{"formula": "CaPd3Bi", "sg": "Imma", "xc": "DFT-HSE06", "near-Fermi-level density of states (DOS, window half-width ≈ 0.4 eV) [states/eV per atom]": 0.301}
{"formula": "TaZrS4", "sg": "P2/m, no. 10", "case": "neutral Ta_i, pure-element reservoirs, 24-atom supercell", "xc": "MACE-MPA-0 (machine-learned potential)", "remark": "doubtful: it includes the strain energy of another functional's geometry", "formation enthalpy [eV]": -0.5}
{"formula": "Hf3Ir2CuAl3(10-10) surface", "sg": "P-62m, no. 189", "case": "18.6 Å thick layer", "xc": "DFT-HSE06", "calculated VBM–CBM gap [eV]": 0.0}
{"formula": "ZrS3", "sg": "P21/m, no. 11", "case": "C_S (site 1 of 3), 1-in-24 replacement", "xc": "HSEsol", "calculated largest gap near E_F [eV]": 1.591, "calculated energy of the lowest unoccupied state relative to the highest occupied state [eV]": 1.591, "measured": "undoped ZrS3 (monoclinic, P21/m): optical gap = 2.17 eV (single crystal, optical transmission)"}
{"formula": "Rb2CaZn2Se2S2", "sg": "Cm, no. 8", "xc": "DFT-PBEsol", "arithmetic mean of the Voigt and Reuss shear moduli [GPa]": 17.65, "Young's modulus (Voigt–Reuss–Hill average) [GPa]": 44.08, "Γ-point frequency of the computational cell's topmost phonon branch [cm-1]": 315.3, "enthalpy of mixing ΔH_mix from the C2/m end members Rb2CaZn2Se4 and Rb2CaZn2S4 [meV atom⁻¹]": 5.091, "ν_H": 0.249, "longitudinal acoustic velocity (polycrystalline average) [km s⁻¹]": 3.618}
{"formula": "Pd5Au6", "sg": "C2/m, no. 12", "case": "Pt_Pd (next to 6 Au and 6 Pd), 1-in-15 replacement", "xc": "DFT-PBEsol", "ΔE_sub [eV]": 0.1}
{"formula": "Ca3In4Ge2", "sg": "P31m, no. 157", "case": "Al_In (12-fold site), 1-in-12 replacement", "xc": "r2SCAN+rVV10", "near-Fermi-level density of states (DOS, window half-width ≈ 0.4 eV) [states/eV per atom]": 0.338}
{"formula": "CaPtCuGa2", "sg": "P4/nmm, no. 129", "xc": "DFT-r2SCAN", "near-Fermi-level density of states (DOS, window half-width ≈ 0.2 eV) [states/eV per atom]": 0.376}